Calculations on Gd3Y5O12 in P1 with r2SCAN and HSE06 (remark: signs depend on the cell's orientation) yield a d21 of 0.0 pC/N, a d22 of 0.0 pC/N, a d23 of 0.0 pC/N, a d24 of 0.1 pC/N, a d25 of 0.0 pC/N and a d26 of 0.1 pC/N.
With DFT (r2SCAN), we obtain for ordered ZnSe0.75S0.25 in R3m (remark: signs depend on the cell's orientation) a d15 of -0.4 pC/N, a d22 of 0.2 pC/N, a d31 of -0.2 pC/N and a d33 of 0.5 pC/N.
Calculations on HgCdS2 in P-4m2 with r2SCAN+rVV10 and r2SCAN (remark: signs depend on the cell's orientation) yield a d15 of -28.2 pC/N and a d31 of -10.3 pC/N.
Calculations on Ag2PbGeS4 in Ama2 with DFT (r2SCAN) (remark: signs depend on the cell's orientation) yield a d15 of 113 pC/N, a d24 of 23.2 pC/N, a d31 of -6.0 pC/N, a d32 of 11.3 pC/N and a d33 of 36.3 pC/N.